Simulation summary

At the r2SCAN meta-GGA level, the (110) surface plane of Li4Cu2Zn7Al4Se16 in I-42m shows a surface energy of 0.52 J/m².
According to r2SCAN+rVV10, V2W3O14 in R-3m has a volume of 13.6 Å³ per atom.
At the r2SCAN meta-GGA level, H at an interstitial site in La2PdGa in Imma shows a binding energy of one added H atom of 0.82 eV, a volume that one added H atom takes up of 1.9 Å³ and a change of the cell's net moment with one H atom added of 0.00 μB.
According to r2SCAN meta-GGA, the (30-1) surface plane of NaTi2Nb2N5 in C2/m has a work function of 2.51 eV.
At the r2SCAN+rVV10 level, BaSiN2 in Cmce shows a bulk modulus of 109 GPa.
According to r2SCAN meta-GGA, Th8C7O in Fm-3m has an energy of formation of -0.78 eV per atom.
At the r2SCAN meta-GGA level, the (10-10) surface plane of LuAg4Sc3S8 in P3m1 shows a surface energy of 0.60 J/m².
At the r2SCAN meta-GGA level, the (001) surface plane of β′-YMg7 (remark: on (001), next to Y) shows a barrier to splitting adsorbed H2 in r2SCAN of 0.17 eV and a transition-state energy for splitting H2 in r2SCAN of -0.01 eV.
According to r2SCAN meta-GGA, CaPa3N4 in Cmmm (no spin) has an energy of formation of -1.66 eV per atom.
According to r2SCAN meta-GGA, Y5Rh2Pd13 in P4/mmm has a density of 9.90 g/cm³, an energy above competing phases of 38 meV/atom, a cohesive energy of 5.05 eV/atom and a states at Fermi level of 0.50 per eV per atom.
At the r2SCAN meta-GGA level, Fe5Ni3 in P4/mmm shows an energy of formation of -0.01 eV per atom.
At the r2SCAN+rVV10 level, HgZnBe2Te4 in P222_1 shows a shear modulus of 28 GPa and a Young's modulus of 72 GPa.
According to r2SCAN+rVV10, La2HfTe4S in Pbam has a bulk modulus of 60 GPa.
At the r2SCAN, against HSE06's band edges level, Ga substituting for Sn in MgBeSn2P4 in I-4 shows a defect's donor level, below the conduction-band bottom of 1.79 eV, a defect's deepest level, from the nearer band edge of 0.16 eV and a defect's acceptor level, above the valence-band top of 0.16 eV.
At the r2SCAN meta-GGA level, BeZnP4 in P4_3 shows a density of 3.05 g/cm³, an energy above competing phases of 29 meV/atom and a cohesive energy of 3.47 eV/atom.
According to r2SCAN meta-GGA, LiNbO3-type LiReO3 has a density of 8.00 g/cm³, an energy above competing phases of 49 meV/atom, a cohesive energy of 5.39 eV/atom and a states at Fermi level of 0.42 per eV per atom.